Cd2Zn6S5Se3 [P3m1], neutral S vacancy (site 5 of 5), 48-atom cell, from the pure elements; r²SCAN; defect formation enthalpy ΔH_f: 4.0 eV
monoclinic AgCrTiS4 [P2/m], neutral interstitial Cr, 28-atom cell, from the pure elements; PET-OMat-S (machine-learned potential); defect formation enthalpy ΔH_f: 0.5 eV
TiAu2Sn [P4/mmm], neutral Ti-on-Au antisite, 32-atom cell, from the pure elements; rev-vdW-DF2 (remark: doubtful: it includes the strain energy of another functional's geometry); defect formation enthalpy ΔH_f: -0.4 eV
trigonal LaPbSbO6 [P312], neutral O monovacancy, 27-atom cell, from the pure elements; SevenNet-0 (machine-learned potential); defect formation enthalpy ΔH_f: 2.2 eV
Cd7ZnS5Se3 [P3m1], neutral Cd interstitial, 48-atom cell, from the pure elements; HSE06 (remark: doubtful: it includes the strain energy of another functional's geometry); defect formation enthalpy ΔH_f: 2.4 eV
tetragonal AuGeAs2 [I-42d], neutral As monovacancy, 32-atom cell, from the pure elements; GGA-PBEsol; defect formation enthalpy ΔH_f: 1.5 eV
tetragonal AlBN2 [P-4m2], neutral N monovacancy (next to 4 Al), 32-atom cell, from the pure elements; HSE06 (remark: doubtful: it includes the strain energy of another functional's geometry); defect formation enthalpy ΔH_f: 5.2 eV
tetragonal ordered Sn0.4Ge0.6 [I4_1], neutral Ge monovacancy (next to 2 Ge and 2 Sn), 30-atom cell, Sn-rich; LDA (remark: doubtful: it includes the strain energy of another functional's geometry); defect formation enthalpy ΔH_f: 2.2 eV